{"formula": "SnHfS2Se2", "sg": "P-3m1", "xc": "vdW-DF-cx", "remark": "doubtful: it includes the strain energy of another functional's geometry", "E_form [eV atom⁻¹]": -0.98}
{"formula": "Ir3Ca2As4", "sg": "P4mm", "xc": "TM", "remark": "doubtful", "electronic density of states near the Fermi level (within about 0.2 eV) [states/eV per atom]": 0.402}
{"formula": "FeTaSb", "sg": "P63mc", "xc": "SevenNet-0 (machine-learned potential)", "elastic constant C44 [GPa]": 34.43, "Hill-averaged Poisson ratio": 0.391, "longitudinal sound speed in the polycrystalline material [km s⁻¹]": 4.137, "vt (polycrystal) [km s⁻¹]": 1.752, "θD from elastic constants [K]": 228.8}
{"formula": "Au2W", "sg": "P6/mmm", "xc": "DFT-r2SCAN", "E_form [eV atom⁻¹]": 0.57}
{"formula": "Ir2PtCoSi5", "sg": "P3m1", "xc": "DFT-HSE06", "remark": "doubtful: it includes the strain energy of another functional's geometry", "E_form [eV atom⁻¹]": -0.43}
{"formula": "Ag4Sr", "sg": "I4/mmm", "case": "-0.8% biaxial strain parallel to (100)", "xc": "AM05", "calculated bandgap [eV]": 0.00}
{"formula": "FeCuSb", "sg": "P4/nmm", "xc": "DFT-PBEsol", "remark": "doubtful", "magnetocrystalline anisotropy energy (positive for an easy axis) [meV per atom]": -0.107, "volumetric magnetocrystalline anisotropy Kmc (positive for easy axis, negative for easy plane) [MJ/m³]": -1.124}
{"formula": "C7H5Br2NO2", "sg": "P-1", "case": "uniaxially strained by -1% along [010]", "xc": "rVV10", "remark": "doubtful", "me* [mₑ]": 5.79}
{"formula": "GaNb2", "sg": "I4/mmm", "xc": "DFT-HSE06", "calculated bandgap [eV]": 0.00}
{"formula": "zincblende VS", "xc": "optPBE-vdW", "net spin moment [μB per atom]": 1.14}
{"formula": "BiAlCl6", "sg": "R-3", "xc": "DFT-r2SCAN", "E_form [eV atom⁻¹]": -1.38}
{"formula": "Ni2MgO3", "sg": "C2/m", "xc": "DFT-PBEsol", "remark": "doubtful", "hole effective mass (harmonic mean over directions) [mₑ]": 2.107, "largest local spin magnetic moment μ_spin [μB]": 1.434}